{"formula": "KNaAg2Se2", "sg": "P-3m1", "xc": "MS-PBEl", "heat of formation [eV/atom]": -0.6}
{"formula": "C2 N2 Nb1 Zr3", "sg": "Cmmm, #65", "xc": "DFT-r2SCAN", "mean density of states in a window of roughly ±0.2 eV centred on EF [states/eV per atom]": 0.311}